Formula & Space group & Case & Theory & Electronic DOS in a window of about ±0.2 eV centered on the Fermi energy [states/eV per atom] \\
\hline
cubic YZnAl$_{4}$ & No. 216 & in the YMgAl$_{4}$ lattice & AM05 & 0.691 \\